DFT results

crystal; symmetry; case; method; elastic strain energy [meV atom⁻¹]; σ (uniaxial, tension positive) [GPa]
Cd₂SSe; P3m1, trigonal; +1.5% strain applied along the [0001] axis; MACE-MPA-0+D3(BJ) (machine-learned potential); 1.169; 0.934